Mg$_3$HgTe$_4$ in P$\bar{4}$3m, at p = 4 GPa | WC | computed minimum direct energy gap: 1.275 eV
YFI$_2$ in P6$_3$/mmc, (11$\bar{2}$0) plane strained biaxially by +3%, remaining dimensions unchanged | rVV10 | strain-induced change in total energy: 9.519 meV atom⁻¹ | avg. in-plane stress (+ = tension): 1.592 GPa
RuCo2Al3 in P4/mmm | DFT-LDA | D(E) averaged from about 0.2 eV below to about 0.2 eV above E$_F$: 0.456 states/eV per atom
Ag2Cu5Al in I4/mmm | MACE-MPA-0 (machine-learned potential) | mean atomic volume: 13.8 A^3/atom